Computed values

PBEsol run on Hf2 O8 Ti1 V1 in Pmmm finished: near-Fermi-level density of states (DOS, window half-width ≈ 0.4 eV) = 0.233 states/eV per atom, spin polarisation in the vicinity of the Fermi level = 96.49 %, maximum local spin moment = 0.818 μB
LDA run on Zr4ZnGa in I422 finished: near-Fermi-level density of states (DOS, window half-width ≈ 0.4 eV) = 1.031 states/eV per atom
HSE12s run on VCoNi3Si7 in Amm2 finished: near-Fermi-level density of states (DOS, window half-width ≈ 0.4 eV) = 0.239 states/eV per atom
HSE06 run on Nb1 Rh1 Ru1 Sc1 in F-43m, neutral Ru vacancy (V_Ru), relative to the pure elements, supercell of 32 atoms (remark: doubtful: it includes the strain energy of another functional's geometry) finished: formation enthalpy = 1.78 eV
SevenNet-0 (machine-learned potential) run on Cd1 Hg2 Te5 Zn2 in R3m finished: V/N = 33.7 A^3/atom
PBEsol+DMFT run on Mn1 Nb3 S6 in P6322, Cu substitutional on Mn (Cu_Mn), 1/4 substitution finished: highest long-lived on-site d-electron moment in the paramagnetic (PM) phase = 4.274 μB, maximum short-time (τ = 0) d-shell moment = 4.340 μB
optB88-vdW run on Ta4WRu in P4/mmm, (110) surface, 4.5 Å film finished: electron work function = 4.19 eV
PBEsol run on MgSn4Te5 in C2/m, neutral Te vacancy (site 1 of 3), 30-atom cell finished: calculated E_gap (HOMO-LUMO) = 0.000 eV
PET-MAD-S 1.6 (machine-learned potential) run on S1 Sn5 Te4 in R-3m, (11-20) slab, 4.4 Å thin film finished: specific surface energy = 0.17 J/m^2
r2SCAN+rVV10 run on Ge1 La1 Ni1 in P63/mmc, (11-20) slab, 4.1 Å thin film finished: electron work function = 3.75 eV
HSE03 run on Ba1 Ca1 Pt1 in P4/nmm, (100) slab, 7.1 Å thin film (remark: doubtful: it includes the strain energy of another functional's geometry) finished: specific surface energy = 0.42 J/m^2
r2SCAN run on InAuCuBi in P3m1 finished: E_form = -0.07 eV atom⁻¹
r2SCAN+SOC run on Ga4 Nb2 Ti1 in I4/mmm, neutral Ti vacancy (V_Ti), relative to the pure elements, supercell of 28 atoms finished: formation enthalpy = 2.32 eV
LDA run on Rb2NaMnO4 in P21/m, S substituting for O (site 1 of 3), 1 in 16 finished: total spin magnetic moment of the cell = 8 μB, maximum local spin moment = 1.342 μB
LDA run on Cl5 Ni1 Rb2 in I4mm, (100) slab, 10.5 Å thin film finished: magnetic moment = 0.12 Bohr magnetons per atom
HSE06 run on Pd3 Sc2 Sn2 in R3m, (11-20) slab, 9.1 Å thin film finished: calculated bandgap energy = 0.00 eV
optPBE-vdW run on Fe6 Ni5 Pt1 in Cmmm finished: near-Fermi-level density of states (DOS, window half-width ≈ 0.4 eV) = 0.837 states/eV per atom, spin polarisation in the vicinity of the Fermi level = -37.03 %, maximum local spin moment = 2.680 μB
vdW-DF3-opt2 run on A15 V3Co, Nb substitutional on Co (Nb_Co), 1/8 substitution finished: near-Fermi-level density of states (DOS, window half-width ≈ 0.4 eV) = 1.062 states/eV per atom
WC run on Cs1 Hg1 Rb1 Te1 in P4222 (remark: doubtful: it includes the strain energy of another functional's geometry) finished: E_form = -0.71 eV atom⁻¹
OFR2 run on La4 Mg1 Zn1 in P4/mmm finished: near-Fermi-level density of states (DOS, window half-width ≈ 0.4 eV) = 1.256 states/eV per atom
PBEsol run on Mg2 O4 Si1 in I41/amd, As substitutional on Mg (As_Mg), 1/8 substitution finished: total spin magnetic moment of the cell = 0.998 μB, maximum local spin moment = 0.307 μB
GAM run on Ge1 Sc1 Zr1 in P4/nmm, (001) slab, 7.5 Å thin film finished: electron work function = 3.06 eV
r2SCAN run on As3 Fe2 P5 Si8 in P1 finished: E_form = -0.20 eV atom⁻¹
DD-RSH-CAM run on Mo3 Se6 Te2 W1 in P-6m2, P substitutional on Te (P_Te), 1/6 substitution finished: calculated E_gap (HOMO-LUMO) = 0.000 eV